Compound & System & Method & Remark & Adsorption energy (negative if bound) [eV] \\
\hline
benzotriazole adsorbed on α-quartz SiO2(0001) with 9.7 geminal silanols per nm² & intact molecule, surface coverage 0.70 nm^-2 & r2SCAN+rVV10 & this method missed its lab check & -0.83 \\